crystal, space group, system, method, "near-Fermi-level density of states (DOS, window half-width ≈ 0.2 eV) [states/eV per atom]", ⟨v_F⟩ [10⁵ m/s], near-E_F spin polarization [%], largest local magnetic moment (spin contribution) [μ_B]
strontium titanium iodide SrTiI₂, P3̄m1, lattice fixed to that of SrZrI₂, DFT-PBEsol, 0.854, 2.372, 0.70, 0.285